LaSi₆ (#63) by LDA -> electronic DOS in a window of about ±0.4 eV centered on the Fermi energy 0.429 states/eV per atom